Simulation summary

Calculations on monoclinic CoLi4S7Sn2 (space group C2, #5) with rSCAN (remark: doubtful: it includes the strain energy of another functional's geometry) yield a formation energy of -0.99 eV atom⁻¹.
Calculations on trigonal Cd3S2Te2Zn (space group P3m1, #156) with r²SCAN yield a formation energy of -0.67 eV atom⁻¹.
With GGA-PBEsol, we obtain for Nd3Pt2In3 (space group P-62m) a formation energy of -0.81 eV atom⁻¹.
Calculations on tetragonal Al2Te4Zn (space group P-42m, #111) with HSE06 yield a formation energy of -0.60 eV atom⁻¹.
Calculations on Ba5Ga6 (space group P-6m2) with r²SCAN yield a formation energy of -0.48 eV atom⁻¹.
Calculations on monoclinic Cl4Cu4I2RbTl (space group Pm, #6) with GGA-PBEsol yield a formation energy of -0.77 eV atom⁻¹.
With SevenNet-0 (machine-learned potential), we obtain for orthorhombic AlGaN2Zr6 (space group Amm2, #38) a formation energy of -1.01 eV atom⁻¹.
Calculations on CrPt5 (space group Pm) with HSE06 (remark: doubtful: this method may have relaxed the cell to another structure than the given one) yield a formation energy of -0.21 eV atom⁻¹.
Calculations on hexagonal Ni5Si (space group P-62m, #189) with LDA yield a formation energy of -0.33 eV atom⁻¹.
Calculations on tetragonal CoFe3NiPd (space group P4mm, #99) with rMS-RPBEl (remark: doubtful: it includes the strain energy of another functional's geometry) yield a formation energy of -0.04 eV atom⁻¹.
With r²SCAN, we obtain for monoclinic CoGe4Pd2 (space group C2/m, #12) a formation energy of -0.19 eV atom⁻¹.
With PET-OMat-S (machine-learned potential), we obtain for tetragonal Al3Ir2Ta (space group P4/mmm, #123) a formation energy of -0.71 eV atom⁻¹.
With PET-OMat-S (machine-learned potential), we obtain for Sc2NiAl4Ge2 (space group I4/mmm) a formation energy of -0.57 eV atom⁻¹.
Calculations on tetragonal Co2Fe9Pt (space group P4/mmm, #123) with GGA-PBEsol yield a formation energy of -0.02 eV atom⁻¹.
With PET-OMat-S (machine-learned potential), we obtain for monoclinic Ge5S6Sn (space group P2/m, #10) a formation energy of -0.23 eV atom⁻¹.
Calculations on monoclinic BiMg2P2Pb2SbSr2 (space group Cm, #8) with GGA-PBEsol yield a formation energy of -0.56 eV atom⁻¹.
Calculations on orthorhombic CdSe3Sn3Te (space group Amm2, #38) with GGA-PBEsol yield a formation energy of -0.39 eV atom⁻¹.
With HSE06, we obtain for monoclinic B6MnV (space group Cm, #8) a formation energy of -0.23 eV atom⁻¹.
Calculations on trigonal Mg2SSe3Zn2 (space group P3m1, #156) with HSE06 yield a formation energy of -1.16 eV atom⁻¹.
With MACE-MPA-0 (machine-learned potential), we obtain for Re3SnS4Te4 (space group R3m) a formation energy of -0.30 eV atom⁻¹.
Calculations on tetragonal Cu6Nb2NiTi (space group P4mm, #99) with r²SCAN yield a formation energy of 0.01 eV atom⁻¹.
Calculations on rhombohedral C2N2NbSi3 (space group R3m, #160) with r²SCAN+D3(BJ)+SOC (remark: doubtful: it includes the strain energy of another functional's geometry) yield a formation energy of -0.17 eV atom⁻¹.
Calculations on tetragonal CdHfMg2 (space group P4/mmm, #123) with r²SCAN yield a formation energy of 0.04 eV atom⁻¹.
With rMS-RPBEl, we obtain for orthorhombic CoNa2S2 (space group Ibam, #72) (remark: doubtful: it includes the strain energy of another functional's geometry) a formation energy of -0.70 eV atom⁻¹.
With LAK, we obtain for rhombohedral KNbO6Sc2 (space group R3, #146) (remark: doubtful: it includes the strain energy of another functional's geometry) a formation energy of -3.23 eV atom⁻¹.
With r²SCAN, we obtain for BaBiN3 (space group Pm-3m) a formation energy of 0.82 eV atom⁻¹.
With GGA-PBEsol, we obtain for monoclinic Bi3Cu2PSn2 (space group C2, #5) a formation energy of 0.14 eV atom⁻¹.
With HSE06, we obtain for orthorhombic FeSe2Tl2 (space group Ibam, #72) (remark: not the ground state) a formation energy of -0.46 eV atom⁻¹.
With r²SCAN, we obtain for tetragonal Ge3Pb6Sn (space group I-4m2, #119) a formation energy of 0.21 eV atom⁻¹.
With LDA, we obtain for Mg3Cd2HgTe6 (space group Cm) (remark: doubtful: it includes the strain energy of another functional's geometry) a formation energy of -0.52 eV atom⁻¹.
With MACE-MPA-0 (machine-learned potential), we obtain for monoclinic Ge2PSb3Zn2 (space group C2, #5) a formation energy of -0.04 eV atom⁻¹.
Calculations on MgCd4STe4 (space group I-4m2) with BLYP (remark: doubtful: it includes the strain energy of another functional's geometry) yield a formation energy of -0.62 eV atom⁻¹.